PtS2 (#227), (001) face, film thickness 5.0 Å; r2SCAN; E_surf 0.83 J m⁻²
Ba3SiO (#74), neutral missing O atom (V_O), 30-atom simulation cell; HSE03 (remark: doubtful); total magnetic moment per cell 0.500 Bohr magnetons; largest on-site spin moment 0.014 Bohr magnetons
KIO2F2 (Pca21), (100) surface, 8.3 Å film; vdW-DF; electron affinity (EA) 2.10 eV
Cd2HgSeTe2 (#8), neutral Cd-on-Hg antisite (Cd_Hg), 36-atom simulation cell, with respect to the elemental phases; r2SCAN; E_form -0.83 eV
TiSi7C8 (#8), N substituting for C (N_C) (site 6 of 8), 1 out of 16; HISS; computed widest gap in the density of states around E_F 2.146 eV; computed highest occupied to lowest unoccupied eigenvalue gap 0.642 eV; total magnetic moment per cell 1 Bohr magnetons; largest on-site spin moment 0.372 Bohr magnetons
MnFe5Ni6 (#123); SOGGA (remark: doubtful: it includes the strain energy of another functional's geometry); E_f -0.03 eV/atom
Y3Au2Zn (#123), (110) face, film thickness 12.6 Å; WC; work function Φ 3.40 eV
TiNbAl2 (I-4m2), Hg substituting for Al (site 1 of 2), 1 in 18; r2SCAN; mean density of states in a window of roughly ±0.4 eV centred on E_F 0.603 states/eV per atom
Mg2C3 (Pnnm), (100) surface, 10.5 Å film; PBEsol; electron affinity (EA) 3.50 eV
La2NiO4 (#64), Sc substituting for La (Sc_La), 12.5% Sc substitution; PBEsol+DMFT; largest lasting magnetic moment of any d shell in the paramagnetic regime 1.840 Bohr magnetons; largest instantaneous d-shell magnetic moment 1.891 Bohr magnetons
K4CdBi2 (#166), (11-20) face, film thickness 6.1 Å; LDA; computed energy band gap 0.52 eV
Li2HfBr6 (#162); LDA (remark: doubtful); average electron effective mass 2.27 m_0
MnCl2Br2 (#2), Nb substituting for Mn (Nb_Mn), 1 out of 6; DD-r2SCANH; computed widest gap in the density of states around E_F 1.086 eV; computed highest occupied to lowest unoccupied eigenvalue gap 1.086 eV; total magnetic moment per cell 16 Bohr magnetons; largest on-site spin moment 3.973 Bohr magnetons
Ta4V3Rh (#123), Ti substituting for vanadium (Ti_V) (site 3 of 3), 1 out of 12; r2SCAN; mean density of states in a window of roughly ±0.4 eV centred on E_F 1.098 states/eV per atom
NbSe2Cl2 (P-1), sheet, 2 layers; TASK; average electron effective mass 1.99 m_0
rutile CrO2 (#136), (100) face, film thickness 11.0 Å; rev-vdW-DF2+U; work function Φ 7.03 eV
Pt5SnP (#123), Ir substituting for Pt (Ir_Pt) (11-fold site), 1 out of 20; PBEsol; energy of substitution 0.18 eV
CsYbS2 (#166), (11-20) face, film thickness 7.9 Å; HSE06 (remark: doubtful: two programs disagree under PBEsol; 4f levels left out); computed energy band gap 3.40 eV
alpha-AgGaO2, Fe substituting for Ga (Fe_Ga), 1 out of 13; PBEsol; energy of substitution 2.16 eV
4H-ZnS; HSE06; computed widest gap in the density of states around E_F 3.330 eV; computed highest occupied to lowest unoccupied eigenvalue gap 3.330 eV; vs measured: band gap 3.85 eV (4H)
Sr2PdAg3Sb4 (#115); N12; mean density of states in a window of roughly ±0.4 eV centred on E_F 0.367 states/eV per atom
Mg3Cd2Zn3Se8 (#6); optB88-vdW; computed widest gap in the density of states around E_F 1.201 eV; computed highest occupied to lowest unoccupied eigenvalue gap 1.201 eV
Cd4ZnSe3S2 (#5); PET-OMat-S (machine-learned potential); atomic volume 27.0 Å^3/atom
PbSe2 (#140), Sb substituting for Pb (Sb_Pb), 1 out of 8; r2SCAN+SOC; computed highest occupied to lowest unoccupied eigenvalue gap 0.000 eV
ordered FeGe0.5Si0.5 (#123), Sb substituting for Si (Sb_Si), 1 out of 8; HSE06 (remark: doubtful: it includes the strain energy of another functional's geometry); energy of substitution 3.38 eV
AgCu2PS4 (#31), Te substituting for Cu (Te_Cu), 1 out of 8; r2SCAN+rVV10; total magnetic moment per cell 1 Bohr magnetons; largest on-site spin moment 0.227 Bohr magnetons
Ag3O4 (#14); r2SCAN; minimum nearest-neighbour distance 2.033 Å
Ba2SiSe4 (#11), Rb substituting for Ba (Rb_Ba) (11-fold site), 12.5% Rb substitution; HSE06; computed widest gap in the density of states around E_F 2.816 eV; computed highest occupied to lowest unoccupied eigenvalue gap 0.000 eV
D024 TiPd3, Nb substituting for Ti (Nb_Ti) (site 1 of 2), 1 out of 12; PBEsol; mean density of states in a window of roughly ±0.4 eV centred on E_F 0.535 states/eV per atom
ScZr4 (C2/m), neutral H interstitial, 30-atom cell; r2SCAN; maximum host-atom displacement 0.023 Å
Ti4O5 (#87), Sn substituting for Ti (Sn_Ti), 1 out of 16; r2SCAN; cell length a 6.768 Å; unit cell dimension c 4.109 Å; average distance from the impurity site to the 6 nearest atoms 2.437 Å; relative variation of the volume per atom 4.395 %
Zr3S (#82); mBEEF (remark: doubtful: it includes the strain energy of another functional's geometry); E_f -0.82 eV/atom